Simulation summary

When Pb4ZnS5 (space group I4, tetragonal) (on the lattice of Pb4CdS5) is calculated with r2SCAN (remark: doubtful), the average electron effective mass is 0.29 m_0. We ran r2SCAN on ordered Mg0.4Cd0.6S0.6Se0.4 (space group Imm2, orthorhombic) (+1% uniaxial strain along [001]) and found that its average electron effective mass is 0.19 m_0. We ran PBEsol on PbCd3SeTe3 (space group Pmm2, orthorhombic) (+1% biaxial strain in the (001) plane, other dimensions held) and found that its average electron effective mass is 0.25 m_0. We ran r2SCAN+D3(BJ) on Si2H6O2S (space group Cmcm, orthorhombic) (remark: doubtful: two programs disagree under rVV10) and found that its average electron effective mass is 1.01 m_0.